{"compound": "Fe-Pd-Au compound FePd2Au", "space_group": "P4/mmm", "system": "neutral oxygen at an interstitial site, 32-atom simulation cell", "method": "DFT (PBEsol)", "maximum host-atom displacement [Å]": 0.218}